1. SbP2 in P21/m, sheet, 1 layer: LDA density of electronic states g(E) within roughly 0.2 eV on either side of the Fermi level 0.300 states/eV per atom
2. SnSiO4 in Cmmm, no. 65: HSE06@PBE calculated bandgap energy 4.13 eV
3. TaW in Cmmm, no. 65, (1 0 0) surface plane, 6.5 Å thick layer: PBE work function φ 4.02 eV
4. HfZrSi2O8 in I-4m2, no. 119, neutral Si vacancy (V_Si) (site 1 of 2), 36 atoms per supercell, pure elements as reference: PBEsol E_f 15.31 eV